Computed values

Calculations on RuCo2IrRh2Al6 (space group Pmm2) (Pmm2 order with 17% unlike pairs) with MACE-MPA-0 (machine-learned potential) yield an E − E(Pmm2 order, 33% unlike pairs) of -1.746 meV per atom.